[RPBE] Ag migration along the fcc Ir Σ11 (113)[1-10] symmetric tilt GB (remark: the same calculation in r2SCAN missed its lab check): ΔE_sub of Ag relative to the most stable Ag state there = 0.00 eV, excess energy of the Ag_Ir–V_Ir defect complex over the most favorable Ag state there = 0.95 eV